Simulation summary

HSE06+D3(BJ) predicts that triclinic C12H10Cl2CdN2O4 (P-1, triclinic) has a theoretical band gap of 3.87 eV.
HSE06 predicts that cubic ScNiZnAl (F-43m, cubic) has a theoretical band gap of 0.00 eV.
HSE06 gives CdZnSeTe (R3m) a theoretical band gap of 0.84 eV.
HSE06+D3 gives CH5NO2 (Pc) (at 4 GPa) a theoretical band gap of 6.02 eV.